Simulation summary

crystal, space group, functional, rigidity modulus [GPa], tensile modulus [GPa], Poisson's coefficient ν, mass density [g/cm^3], bulk modulus [GPa], universal anisotropy index A^U
GaRuCoY2, "Imm2, No. 44", r²SCAN, 31.2, 84.4, 0.35, 6.95, 92.4, 0.74